Simulation summary

| Crystal | Space group | Case | Theory | Remark | Result |
|---|---|---|---|---|---|
| hcp nickel(0001) | P6₃/mmc | film thickness 6.1 Å | DFT (PBE) | - | density of states within about 0.2 eV of the Fermi level 2.101 states/eV per atom; spin polarisation near the Fermi level -84.05 %; largest spin moment on one atom 0.746 μB |
| L10 NiZn | - | - | DFT (PBEsol) | - | density of states within about 0.2 eV of the Fermi level 0.313 states/eV per atom |
| TaNbW2 | C2/c | (001) surface, 9.2 Å film | DFT (PBE) | - | density of states within about 0.2 eV of the Fermi level 0.817 states/eV per atom |
| B20 AuBe | - | - | DFT (PBE) | - | density of states within about 0.2 eV of the Fermi level 0.223 states/eV per atom |
| HfCoNiSi2 | I-4m2 | (100) surface, 5.5 Å film | AM05 | doubtful: the cell's symmetry or starting geometry may have kept it from a lower structure | density of states within about 0.2 eV of the Fermi level 0.981 states/eV per atom |
| niobium carbide | - | (110)-oriented film, ca. 13 Å thick, outermost niobium exchanged for titanium | RPBE | - | density of states within about 0.2 eV of the Fermi level 0.389 states/eV per atom |
| Ag₃In | P-6m2 | - | revPBE | doubtful | density of states within about 0.2 eV of the Fermi level 0.332 states/eV per atom; mean Fermi velocity 9.634 10⁵ m/s |
| RuB2 | Pmmn | - | PW91 | - | density of states within about 0.2 eV of the Fermi level 0.211 states/eV per atom |
| MnP-type CrP | Pnma | (010) surface, 9.1 Å film | DFT (PBE) | doubtful | density of states within about 0.2 eV of the Fermi level 0.921 states/eV per atom |
| CoTi | Pm-3m | - | DFT (PBEsol) | doubtful | density of states within about 0.2 eV of the Fermi level 1.364 states/eV per atom; mean Fermi velocity 3.241 10⁵ m/s |
| ZrSeTe | P3m1 | ultrathin sheet, number of layers: 3 | PBE+D3(BJ) | - | density of states within about 0.2 eV of the Fermi level 0.250 states/eV per atom |
| Fe2CoO3 | I4/mmm | (001) surface, 19.0 Å film | DFT (PBE) | - | density of states within about 0.2 eV of the Fermi level 0.690 states/eV per atom; spin polarisation near the Fermi level -98.48 %; largest spin moment on one atom 3.692 μB |
| HfMoCN(11-20) | P3m1 | film thickness 6.0 Å | DFT (r2SCAN) | - | density of states within about 0.2 eV of the Fermi level 0.561 states/eV per atom |
| Ni₂AlBi(100) | Pmn2₁ | film thickness 3.9 Å | DFT (LDA) | - | density of states within about 0.2 eV of the Fermi level 0.732 states/eV per atom |
| Sc₂CN(110) | P4/mmm | film thickness 9.2 Å | DFT (PBE) | - | density of states within about 0.2 eV of the Fermi level 0.509 states/eV per atom |
| Ir2Ni | P-3m1 | (0001) surface, 19.2 Å film | DFT (PBE) | - | density of states within about 0.2 eV of the Fermi level 1.398 states/eV per atom; spin polarisation near the Fermi level -2.69 %; largest spin moment on one atom 0.377 μB |
| NaCl-type lanthanum monoselenide(001) | - | film thickness 12.2 Å | DFT (PBE) | - | density of states within about 0.2 eV of the Fermi level 0.665 states/eV per atom |
| CrB-type zirconium monosilicide | - | - | DFT (LDA) | - | density of states within about 0.2 eV of the Fermi level 0.277 states/eV per atom |
| B2 IrAl | Pm-3m | - | r²SCAN+rVV10 | doubtful | density of states within about 0.2 eV of the Fermi level 0.229 states/eV per atom |
| fcc zirconium(001) | - | film thickness 8.9 Å | WC | - | density of states within about 0.2 eV of the Fermi level 1.925 states/eV per atom |
| beta-molybdenum diboride | - | - | DFT (LDA) | - | density of states within about 0.2 eV of the Fermi level 0.304 states/eV per atom |
| CoNi₂Si₆(100) | I4/mmm | film thickness 3.8 Å | DFT (PBEsol) | - | density of states within about 0.2 eV of the Fermi level 0.397 states/eV per atom |
| titanium monosilicide(010) | Cmmm | film thickness 8.3 Å | WC | - | density of states within about 0.2 eV of the Fermi level 0.868 states/eV per atom |
| LiHg₃ | - | (0001)-oriented film, ~7 Å thick | AM05 | doubtful | density of states within about 0.2 eV of the Fermi level 0.413 states/eV per atom |
| W₃Mo | Cmmm | - | DFT (LDA) | - | density of states within about 0.2 eV of the Fermi level 0.514 states/eV per atom |
| PtCu₂(010) | P2₁/m | film thickness 4.0 Å | DFT (r2SCAN) | - | density of states within about 0.2 eV of the Fermi level 0.647 states/eV per atom |
| η-MgZn₂(10-10) | - | film thickness 4.5 Å | DFT (LDA) | - | density of states within about 0.2 eV of the Fermi level 0.294 states/eV per atom |
| Cr₂SeTe | P4mm | ultrathin sheet, thickness 1 layer | rev-vdW-DF2 | doubtful | density of states within about 0.2 eV of the Fermi level 0.762 states/eV per atom; spin polarisation near the Fermi level 46.93 % |
| ThSb2 | P4/nmm | - | r²SCAN+rVV10 | - | density of states within about 0.2 eV of the Fermi level 0.372 states/eV per atom |
| TaMoS₂Se₂ | Pm | ultrathin sheet, number of layers: 2 | DFT (PBEsol) | - | density of states within about 0.2 eV of the Fermi level 0.584 states/eV per atom |
| Ti2CoAl3 | P4mm | (110) surface, 8.2 Å film | DFT (r2SCAN) | - | density of states within about 0.2 eV of the Fermi level 0.832 states/eV per atom |
| tungsten digermanide(001) | I4/mmm | film thickness 4.1 Å | r²SCAN+rVV10 | - | density of states within about 0.2 eV of the Fermi level 1.121 states/eV per atom |